Calculated properties

formula  space group  case  method  remark  relaxation energy (charge -1, from the geometry of charge -2) [eV]  relaxation energy (charge -2, from the geometry of charge -1) [eV]
α-quartz SiO2  P3221  B on Si's site next to interstitial H, net spin 1 μB at charge -1 and 0 μB at charge -2  DD-r2SCAN  one charge is never the lowest (negative U); it has rearranged away from the named sites; the pair isn't bound at some charges; such values missed their lab check  2.93  2.91